Relaxed structures from a DFT study of interstitial As at the perfect 60° dislocation in Si (Fd-3m)

They can include metastable forms and reference structures, such as a clean host or a free molecule. Learned potentials proposed many of the starting structures, and made any amorphous part.

The defect in the dipole's cell (AsSi576, net moment 1 μB), relaxed in r2SCAN:
577
Lattice="18.2425 -18.9558 -1.0481 21.6862 18.9558 0.6063 0 0 15.3992" pbc="T T T"
Si 23.799 -0.396 -0.194
Si 25.947 0.443 -0.196
Si 22.022 -3.569 -0.072
Si 17.605 -2.759 -0.069
Si 24.203 -2.745 -0.079
Si 19.843 -16.198 0.004
Si 22.123 -15.401 0.018
Si 20.024 -6.729 0.043
Si 22.23 -5.932 0.036
Si 15.46 -3.597 0.003
Si 15.492 -15.429 0.069
Si 15.637 -13.08 0.136
Si 22.277 -13.033 0.068
Si 17.842 -12.251 0.088
Si 24.549 -12.271 0.108
Si 17.879 -9.893 0.104
Si 24.585 -9.878 0.103
Si 20.087 -9.091 0.077
Si 13.49 -6.836 0.144
Si 26.821 -6.653 0.113
Si 15.629 -5.95 0.084
Si 11.294 -3.182 0.142
Si 13.532 -9.154 0.174
Si 26.84 -9.076 0.161
Si 29.075 -5.761 0.177
Si 29.05 -3.316 0.15
Si 11.333 -9.885 0.343
Si 10.894 -0.933 0.332
Si 31.535 -2.62 0.385
Si 9.124 -6.145 0.482
Si 38.842 -0.421 0.498
Si 32.25 -0.319 0.457
Si 34.527 0.406 0.529
Si 6.912 -6.79 0.605
Si 9.142 -3.859 0.589
Si 34.958 2.741 0.736
Si 5 -2.748 0.754
Si 30.797 3.818 0.904
Si 33.02 6.764 0.882
Si 5.447 -0.413 0.967
Si 7.718 0.311 1.036
Si 1.182 0.414 0.965
Si 30.807 6.109 1.007
Si 8.406 2.621 1.131
Si 28.595 9.859 1.143
Si 29.056 0.864 1.172
Si 28.643 3.118 1.343
Si 10.843 3.294 1.34
Si 10.841 5.748 1.292
Si 26.439 6.805 1.339
Si 13.086 9.065 1.309
Si 26.398 9.124 1.309
Si 24.307 13.062 1.348
Si 17.674 5.917 1.431
Si 24.294 5.931 1.396
Si 13.094 6.64 1.356
Si 19.887 6.711 1.43
Si 19.836 9.074 1.4
Si 15.342 9.872 1.375
Si 22.049 9.875 1.376
Si 22.1 12.234 1.395
Si 15.389 12.27 1.377
Si 17.673 13.028 1.413
Si 17.893 15.395 1.441
Si 24.469 15.414 1.416
Si 15.618 2.73 1.492
Si 22.302 2.749 1.54
Si 17.826 3.551 1.512
Si 24.455 3.578 1.477
Si 20.167 16.191 1.461
Si 13.969 -0.455 1.673
Si 20.52 -0.411 1.719
Si 16.106 0.392 1.659
Si 22.697 0.406 1.728
Si 27.15 -0.309 1.753
Si 18.781 -15.396 1.941
Si 18.726 -3.568 1.873
Si 25.349 -3.538 1.857
Si 14.365 -2.806 1.924
Si 20.903 -2.76 1.855
Si 27.525 -2.675 1.881
Si 16.552 -16.226 1.965
Si 18.934 -13.037 2
Si 21.168 -12.243 1.993
Si 21.203 -9.878 2.002
Si 16.788 -9.097 2.035
Si 23.436 -9.097 2.016
Si 16.724 -6.744 2.009
Si 23.377 -6.722 1.975
Si 18.905 -5.928 1.962
Si 25.6 -5.91 2.002
Si 12.358 -3.911 2.046
Si 14.578 -12.259 2.069
Si 14.606 -9.924 2.095
Si 27.967 -9.919 2.106
Si 30.224 -6.615 2.12
Si 12.429 -6.193 2.122
Si 32.762 -3.476 2.249
Si 10.232 -9.167 2.307
Si 32.525 -5.861 2.257
Si 35.086 -2.747 2.323
Si 31.212 0.67 2.311
Si 10.224 -6.867 2.367
Si 35.584 -0.409 2.426
Si 37.836 0.388 2.442
Si 8.126 -2.952 2.547
Si 5.865 -5.968 2.552
Si 5.942 -3.641 2.648
Si 33.966 3.619 2.681
Si 10.848 -0.9 2.775
Si 31.76 2.924 2.777
Si 34.056 5.948 2.777
Si 2.21 -0.399 2.897
Si 4.494 0.404 2.936
Si 8.571 -0.67 2.957
Si 4.963 2.742 2.993
Si 29.715 6.818 2.979
Si 29.695 9.122 3.038
Si 7.306 3.465 3.058
Si 7.42 5.856 3.09
Si 27.552 6.03 3.243
Si 9.708 6.602 3.193
Si 11.961 9.907 3.214
Si 25.31 9.927 3.227
Si 12.149 2.629 3.32
Si 14.285 5.883 3.303
Si 16.519 6.698 3.343
Si 23.189 6.724 3.32
Si 16.482 9.078 3.308
Si 23.136 9.079 3.295
Si 18.722 9.863 3.325
Si 18.779 12.232 3.335
Si 25.346 12.254 3.26
Si 21.021 13.029 3.331
Si 25.555 2.789 3.419
Si 14.394 3.5 3.381
Si 21.169 3.559 3.446
Si 27.65 3.702 3.37
Si 21.004 5.917 3.362
Si 21.211 15.389 3.388
Si 23.452 16.219 3.371
Si 12.686 0.309 3.502
Si 18.986 2.751 3.459
Si 17.21 -0.421 3.627
Si 19.372 0.404 3.619
Si 23.899 -0.393 3.676
Si 26.07 0.478 3.685
Si 15.472 -3.601 3.85
Si 22.056 -3.557 3.806
Si 17.614 -2.765 3.791
Si 24.257 -2.746 3.819
Si 19.835 -16.198 3.861
Si 15.548 -15.372 3.904
Si 22.112 -15.4 3.871
Si 22.266 -13.038 3.919
Si 17.864 -12.229 3.936
Si 20.098 -9.079 3.928
Si 20.032 -6.718 3.893
Si 15.63 -5.956 3.94
Si 22.24 -5.923 3.891
Si 28.501 -3.533 3.873
Si 11.217 -3.001 3.855
Si 15.662 -13.035 3.976
Si 24.535 -12.282 3.956
Si 17.89 -9.876 3.954
Si 24.563 -9.898 3.952
Si 26.81 -9.11 4.009
Si 13.504 -6.875 4.049
Si 26.769 -6.705 3.959
Si 29.014 -5.862 4.011
As 29.898 -1.707 3.97
Si 13.538 -9.185 4.055
Si 11.333 -9.907 4.199
Si 32.084 -2.424 4.237
Si 32.424 -0.11 4.235
Si 9.133 -6.099 4.319
Si 34.656 0.554 4.347
Si 6.921 -6.762 4.446
Si 9.134 -3.8 4.411
Si 38.839 -0.427 4.369
Si 5.024 -2.749 4.621
Si 35.026 2.847 4.574
Si 33.014 6.741 4.741
Si 1.16 0.418 4.819
Si 30.804 3.777 4.78
Si 5.548 -0.424 4.859
Si 30.801 6.076 4.866
Si 7.888 0.29 4.974
Si 8.439 2.628 4.992
Si 28.598 9.884 4.985
Si 10.847 5.754 5.147
Si 26.428 6.844 5.132
Si 26.395 9.156 5.128
Si 10.858 3.303 5.198
Si 24.295 5.938 5.24
Si 13.097 6.644 5.208
Si 13.087 9.07 5.161
Si 15.345 9.867 5.225
Si 22.05 9.876 5.228
Si 22.102 12.237 5.248
Si 15.402 12.26 5.226
Si 24.313 13.059 5.211
Si 15.607 2.73 5.34
Si 28.724 2.949 5.32
Si 24.444 3.584 5.329
Si 17.671 5.913 5.283
Si 19.885 6.709 5.284
Si 19.836 9.074 5.253
Si 17.678 13.022 5.265
Si 17.873 15.387 5.319
Si 24.485 15.415 5.282
Si 20.149 16.188 5.326
Si 22.294 2.754 5.383
Si 17.822 3.545 5.364
Si 13.837 -0.5 5.495
Si 16.001 0.381 5.495
Si 22.696 0.41 5.547
Si 20.533 -0.411 5.555
Si 18.732 -3.571 5.731
Si 20.907 -2.76 5.716
Si 27.224 -0.329 5.677
Si 16.537 -16.221 5.822
Si 18.774 -15.399 5.801
Si 21.167 -12.244 5.849
Si 23.382 -6.718 5.833
Si 18.915 -5.928 5.816
Si 12.285 -3.742 5.807
Si 25.391 -3.533 5.824
Si 14.367 -2.809 5.762
Si 18.93 -13.039 5.855
Si 14.601 -12.267 5.928
Si 21.203 -9.877 5.857
Si 16.796 -9.092 5.888
Si 23.438 -9.095 5.872
Si 16.734 -6.739 5.863
Si 12.38 -6.066 5.938
Si 25.61 -5.908 5.873
Si 27.599 -2.683 5.88
Si 14.626 -9.944 5.958
Si 27.967 -9.912 5.955
Si 30.219 -6.598 5.978
Si 10.235 -9.148 6.147
Si 32.525 -5.851 6.082
Si 10.216 -6.846 6.206
Si 32.778 -3.466 6.207
Si 35.09 -2.742 6.23
Si 31.441 0.672 6.216
Si 35.55 -0.398 6.282
Si 37.817 0.393 6.307
Si 5.882 -5.963 6.408
Si 8.186 -2.951 6.419
Si 29.129 0.828 6.365
Si 5.985 -3.632 6.513
Si 34.022 3.643 6.546
Si 31.832 2.953 6.647
Si 34.079 5.964 6.638
Si 2.19 -0.395 6.732
Si 4.455 0.416 6.748
Si 4.962 2.748 6.837
Si 29.707 6.841 6.818
Si 8.773 -0.728 6.914
Si 7.306 3.481 6.9
Si 7.419 5.867 6.937
Si 29.698 9.141 6.878
Si 9.708 6.61 7.043
Si 27.578 3.865 7.127
Si 27.506 6.151 7.056
Si 23.142 9.081 7.146
Si 11.959 9.918 7.064
Si 25.328 9.903 7.087
Si 25.364 12.241 7.116
Si 12.15 2.598 7.178
Si 14.389 3.49 7.235
Si 14.281 5.876 7.155
Si 21.012 5.916 7.213
Si 16.515 6.693 7.194
Si 23.199 6.728 7.17
Si 16.48 9.074 7.159
Si 18.719 9.86 7.177
Si 18.777 12.228 7.189
Si 21.017 13.026 7.183
Si 21.204 15.386 7.243
Si 23.438 16.223 7.216
Si 18.989 2.752 7.31
Si 25.552 2.79 7.256
Si 21.175 3.556 7.299
Si 17.208 -0.415 7.443
Si 12.748 0.283 7.423
Si 23.802 -0.398 7.516
Si 19.383 0.404 7.452
Si 25.945 0.443 7.505
Si 17.606 -2.758 7.637
Si 19.843 -16.197 7.716
Si 22.123 -15.4 7.725
Si 20.028 -6.726 7.749
Si 22.235 -5.928 7.747
Si 15.461 -3.595 7.706
Si 22.039 -3.564 7.677
Si 24.226 -2.741 7.708
Si 15.497 -15.426 7.771
Si 15.64 -13.077 7.839
Si 22.278 -13.032 7.772
Si 24.549 -12.269 7.81
Si 17.844 -12.249 7.79
Si 17.882 -9.89 7.807
Si 24.587 -9.875 7.805
Si 20.09 -9.088 7.782
Si 13.492 -6.832 7.845
Si 26.824 -6.649 7.813
Si 15.63 -5.947 7.786
Si 29.068 -3.313 7.791
Si 11.293 -3.182 7.838
Si 13.535 -9.149 7.876
Si 26.842 -9.073 7.862
Si 29.079 -5.757 7.878
Si 11.337 -9.877 8.045
Si 31.545 -2.614 8.044
Si 10.893 -0.933 8.028
Si 32.26 -0.31 8.148
Si 9.124 -6.145 8.181
Si 38.844 -0.421 8.232
Si 34.536 0.411 8.224
Si 6.911 -6.79 8.303
Si 9.141 -3.859 8.284
Si 34.964 2.746 8.437
Si 4.999 -2.749 8.456
Si 30.802 3.847 8.602
Si 33.025 6.775 8.585
Si 5.446 -0.413 8.669
Si 7.718 0.311 8.736
Si 1.182 0.414 8.684
Si 30.811 6.131 8.706
Si 29.068 0.894 8.823
Si 8.406 2.621 8.832
Si 28.595 9.86 8.841
Si 28.651 3.142 9.028
Si 10.843 3.295 9.04
Si 10.841 5.749 8.993
Si 26.441 6.802 9.034
Si 13.084 9.07 9.009
Si 26.399 9.122 9.006
Si 17.674 5.918 9.131
Si 24.295 5.932 9.096
Si 13.093 6.643 9.056
Si 19.886 6.712 9.13
Si 19.836 9.075 9.101
Si 15.343 9.872 9.072
Si 22.049 9.875 9.077
Si 22.1 12.235 9.097
Si 15.391 12.269 9.069
Si 17.674 13.027 9.116
Si 24.307 13.062 9.05
Si 24.469 15.414 9.121
Si 15.617 2.731 9.192
Si 22.302 2.75 9.241
Si 17.824 3.552 9.212
Si 24.455 3.581 9.176
Si 17.898 15.394 9.195
Si 20.169 16.192 9.194
Si 13.966 -0.453 9.372
Si 20.522 -0.409 9.425
Si 27.187 -0.289 9.441
Si 16.103 0.394 9.359
Si 22.7 0.409 9.432
Si 18.769 -15.397 9.648
Si 18.72 -3.569 9.583
Si 25.521 -3.496 9.627
Si 14.358 -2.805 9.622
Si 20.896 -2.759 9.575
Si 16.534 -16.233 9.674
Si 18.932 -13.037 9.704
Si 21.169 -12.237 9.697
Si 21.213 -9.87 9.705
Si 16.787 -9.098 9.737
Si 23.45 -9.079 9.719
Si 16.723 -6.745 9.712
Si 23.405 -6.699 9.68
Si 18.904 -5.928 9.666
Si 25.639 -5.881 9.715
Si 12.352 -3.91 9.743
Si 27.772 -2.607 9.67
Si 14.575 -12.262 9.771
Si 14.605 -9.926 9.797
Si 27.971 -9.915 9.806
Si 30.223 -6.611 9.828
Si 12.427 -6.191 9.822
Si 32.516 -5.869 9.942
Si 10.231 -9.164 10.008
Si 32.639 -3.482 9.983
Si 35.001 -2.753 10.05
Si 31.183 0.71 9.966
Si 10.223 -6.864 10.067
Si 35.521 -0.423 10.146
Si 8.128 -2.953 10.245
Si 37.792 0.385 10.161
Si 5.867 -5.97 10.252
Si 5.946 -3.643 10.347
Si 33.961 3.616 10.377
Si 10.848 -0.9 10.472
Si 31.756 2.935 10.467
Si 34.056 5.945 10.479
Si 2.217 -0.4 10.607
Si 4.499 0.405 10.641
Si 8.572 -0.671 10.656
Si 4.966 2.744 10.697
Si 29.715 6.824 10.68
Si 29.694 9.126 10.739
Si 7.308 3.467 10.76
Si 7.423 5.859 10.792
Si 27.554 6.031 10.94
Si 9.709 6.605 10.894
Si 11.959 9.91 10.916
Si 25.312 9.923 10.926
Si 12.148 2.63 11.019
Si 14.284 5.884 11.002
Si 16.518 6.699 11.043
Si 23.19 6.725 11.019
Si 16.48 9.08 11.008
Si 23.138 9.078 10.995
Si 18.722 9.862 11.027
Si 18.776 12.23 11.039
Si 25.349 12.251 10.959
Si 21.021 13.027 11.034
Si 25.559 2.792 11.115
Si 14.393 3.501 11.081
Si 21.168 3.561 11.145
Si 27.654 3.704 11.064
Si 21.004 5.919 11.062
Si 21.221 15.386 11.105
Si 23.459 16.218 11.08
Si 12.684 0.31 11.201
Si 18.984 2.754 11.159
Si 17.206 -0.419 11.326
Si 19.368 0.407 11.318
Si 23.92 -0.388 11.374
Si 26.094 0.483 11.377
Si 15.459 -3.602 11.548
Si 22.086 -3.553 11.505
Si 17.597 -2.765 11.488
Si 24.305 -2.738 11.523
Si 19.833 -16.196 11.562
Si 15.474 -15.43 11.605
Si 22.114 -15.393 11.571
Si 22.275 -13.028 11.619
Si 17.84 -12.251 11.636
Si 20.093 -9.085 11.627
Si 20.035 -6.72 11.593
Si 15.625 -5.957 11.64
Si 22.247 -5.921 11.59
Si 11.217 -3 11.554
Si 15.631 -13.077 11.675
Si 24.547 -12.264 11.656
Si 17.882 -9.891 11.654
Si 24.588 -9.871 11.652
Si 26.843 -9.07 11.71
Si 13.501 -6.876 11.749
Si 26.829 -6.645 11.662
Si 29.081 -5.756 11.723
Si 29.068 -3.307 11.667
Si 13.535 -9.186 11.754
Si 11.331 -9.908 11.899
Si 31.505 -2.635 11.897
Si 32.07 -0.301 11.912
Si 9.133 -6.098 12.019
Si 34.417 0.412 12.033
Si 6.922 -6.763 12.147
Si 9.134 -3.8 12.111
Si 38.824 -0.429 12.071
Si 5.035 -2.751 12.321
Si 34.931 2.737 12.267
Si 33.012 6.739 12.441
Si 1.152 0.419 12.519
Si 30.804 3.776 12.477
Si 5.558 -0.425 12.558
Si 30.799 6.075 12.566
Si 7.895 0.29 12.674
Si 8.443 2.628 12.692
Si 28.599 9.883 12.688
Si 10.849 5.754 12.847
Si 26.43 6.841 12.833
Si 26.396 9.153 12.829
Si 10.86 3.304 12.898
Si 24.296 5.938 12.939
Si 13.097 6.644 12.907
Si 13.086 9.069 12.861
Si 15.342 9.87 12.925
Si 22.051 9.873 12.928
Si 22.104 12.232 12.948
Si 15.389 12.264 12.925
Si 24.316 13.055 12.91
Si 15.606 2.73 13.039
Si 28.72 2.964 13.025
Si 24.447 3.584 13.026
Si 17.67 5.915 12.983
Si 19.885 6.708 12.984
Si 19.837 9.072 12.952
Si 17.666 13.023 12.965
Si 17.839 15.389 13.019
Si 24.5 15.41 12.982
Si 20.13 16.187 13.027
Si 22.296 2.756 13.08
Si 17.82 3.547 13.063
Si 13.834 -0.5 13.195
Si 20.535 -0.409 13.248
Si 15.999 0.382 13.194
Si 22.7 0.414 13.239
Si 18.72 -3.574 13.416
Si 20.892 -2.761 13.39
Si 27.243 -0.32 13.379
Si 16.515 -16.23 13.514
Si 18.759 -15.402 13.495
Si 21.165 -12.241 13.546
Si 23.399 -6.706 13.528
Si 18.91 -5.931 13.511
Si 12.281 -3.742 13.508
Si 25.511 -3.508 13.482
Si 14.362 -2.809 13.463
Si 18.926 -13.041 13.552
Si 14.592 -12.277 13.625
Si 21.209 -9.873 13.553
Si 16.791 -9.097 13.585
Si 23.447 -9.085 13.568
Si 16.73 -6.743 13.559
Si 12.379 -6.066 13.638
Si 25.633 -5.89 13.565
Si 27.767 -2.641 13.55
Si 14.621 -9.952 13.655
Si 27.971 -9.912 13.655
Si 30.221 -6.607 13.678
Si 10.234 -9.149 13.847
Si 32.512 -5.861 13.794
Si 32.63 -3.47 13.844
Si 10.214 -6.846 13.906
Si 34.993 -2.749 13.899
Si 31.38 0.65 13.933
Si 35.476 -0.413 13.956
Si 37.768 0.388 13.989
Si 5.883 -5.963 14.109
Si 8.19 -2.952 14.121
Si 29.098 0.865 14.118
Si 5.99 -3.633 14.214
Si 34.005 3.622 14.24
Si 31.819 2.931 14.34
Si 34.072 5.948 14.334
Si 2.197 -0.396 14.422
Si 4.46 0.417 14.442
Si 4.966 2.749 14.533
Si 29.707 6.836 14.521
Si 8.776 -0.728 14.615
Si 7.309 3.482 14.597
Si 7.422 5.869 14.634
Si 29.698 9.138 14.58
Si 9.709 6.61 14.742
Si 27.58 3.869 14.839
Si 27.504 6.154 14.763
Si 23.143 9.079 14.846
Si 11.959 9.913 14.765
Si 25.329 9.9 14.787
Si 25.366 12.238 14.816
Si 12.151 2.597 14.879
Si 14.39 3.489 14.935
Si 14.281 5.875 14.855
Si 21.013 5.915 14.913
Si 16.514 6.694 14.894
Si 23.199 6.726 14.869
Si 16.478 9.076 14.858
Si 18.718 9.86 14.875
Si 18.773 12.227 14.885
Si 21.016 13.024 14.879
Si 21.213 15.383 14.927
Si 23.445 16.221 14.906
Si 18.99 2.752 15.008
Si 25.554 2.79 14.954
Si 21.176 3.555 14.997
Si 17.208 -0.416 15.14
Si 12.748 0.283 15.124
Si 19.383 0.404 15.146
